{"formula": "LiCrSnO4", "sg": "Imma", "xc": "HSE06 hybrid DFT", "ΔHf [eV atom⁻¹]": -2.04}
{"formula": "MgGa2", "sg": "P63/mmc", "xc": "r2SCAN meta-GGA", "ΔHf [eV atom⁻¹]": -0.15, "lab value": "MgGa2 (phase not stated): formation enthalpy -27.72 kJ/mol (derived from measured fusion and liquid mixing enthalpies, fusion and mixing calorimetry)"}
{"formula": "trigonal MnCoGa", "sg": "P-3m1", "case": "without spin polarization", "xc": "r2SCAN meta-GGA", "ΔHf [eV atom⁻¹]": 0.24}
{"formula": "monoclinic Sc3RhC4", "sg": "C2/m", "xc": "r2SCAN meta-GGA", "ΔHf [eV atom⁻¹]": -0.62}
{"formula": "tetragonal CaMnFeGe2", "sg": "P4/nmm", "xc": "r2SCAN meta-GGA", "ΔHf [eV atom⁻¹]": -0.40}
{"formula": "HfZr3Se6", "sg": "C2/m", "xc": "r2SCAN meta-GGA", "ΔHf [eV atom⁻¹]": -1.54}
{"formula": "orthorhombic Rb2P2S6", "sg": "Immm", "xc": "r2SCAN meta-GGA", "ΔHf [eV atom⁻¹]": -0.82}
{"formula": "double perovskite calcium orthotellurate", "xc": "r2SCAN+rVV10", "ΔHf [eV atom⁻¹]": -2.69}
{"formula": "Ti6PtZn", "sg": "Pm-3", "xc": "r2SCAN meta-GGA", "ΔHf [eV atom⁻¹]": -0.40}
{"formula": "Ni3FeS4", "sg": "P-43m", "xc": "r2SCAN meta-GGA", "ΔHf [eV atom⁻¹]": -0.46}
{"formula": "tetragonal Nb5Ga3H", "sg": "I4/mcm", "case": "without spin polarization", "xc": "r2SCAN meta-GGA", "ΔHf [eV atom⁻¹]": -0.45}
{"formula": "trigonal FeCo3Al2", "sg": "P-3m1", "xc": "r2SCAN meta-GGA", "ΔHf [eV atom⁻¹]": -0.41}